Computed values

β-Si3N4(0001) with NH2 and NH coverages of 6.0 and 6.0 nm⁻², band of the Hf-N stretch of NH2 bonded to Hf (the lower in wavenumber of 2 such; one mode per cell) at the reacting site after the step N-HfCl2(NH2)* + NH3 → N-HfCl(NH2)2* + HCl (earlier: HfCl4 binds at N-H and loses Cl as HCl, then NH3 replaces the grafted group's Cl with NH2, releasing HCl), A_cell = 1.5 nm² | r²SCAN+rVV10 (remark: not checked against measurements; the product may have lower forms; less sure, as it couples to atoms that were held) | surface-normal component of the infrared intensity per cell: 0.3 km/mol
clean Si(001)-(2×1) surface, band of the rock of AsH2 bonded to Si (one mode per cell) at the reacting site after the step AsH3(g) → AsH2* + H* (at the two atoms of one dimer (bare Si and bare Si)), A_cell = 2.4 nm² | PBEsol (remark: not checked against measurements; the product may have lower forms) | surface-normal component of the infrared intensity per cell: 2.8 km/mol
low-cristobalite SiO2(101) (single-silanol coverage: 4.9 nm⁻²), band of the O-C stretch of CH2 bonded to C and O (the highest in wavenumber of 3 such; one mode per cell) at the reacting site after the step O-H* + Hf(OEt)4 → O-Hf(OEt)3* + EtOH, A_cell = 1.6 nm² | r²SCAN+rVV10 (remark: not checked against measurements; the product may have lower forms) | surface-normal component of the infrared intensity per cell: 1.8 km/mol
amorphous InGaZnO4 slab bearing 6.9 OH per square nanometer of surface, band of the O-H stretch of OH bonded to Ga (one mode per cell) at the reacting site before the step O-H* + O-ZnEt* → (O)2Zn* + C2H6 (earlier: ZnEt2 binds at O-H and loses Et as C2H6), A_cell = 1.2 nm² | PBEsol (remark: not checked against measurements; one small patch, and a learned potential made the glass; rough, from few k-points) | sum of the two in-plane components of the infrared intensity per cell: 15 km/mol